amorphous SiO2 with 4.1 OH per nm², bis(cyclopentadienyl)dimethylhafnium adsorbed on a full inhibitor layer of acetic acid (bound by AcOH + OH* → C2H3O2* + H2O; 3.4 per nm²), less one molecule per cell,, 1.45 nm² cell
functional: transition-state theory on optB88-vdW//r²SCAN+rVV10
remark: not checked against measurements; one patch of a glass that a learned potential made; the slab has a lower form; with estimated vibrations
Arrhenius activation energy for molecular desorption (250 °C): 0.91 eV
log10 of the first-order rate constant for molecular desorption in s⁻¹ at 150 °C: 7.0
log10 of the first-order rate constant for molecular desorption in s⁻¹ at 250 °C: 9.1
log10 of the first-order rate constant for molecular desorption in s⁻¹ at 350 °C: 10.4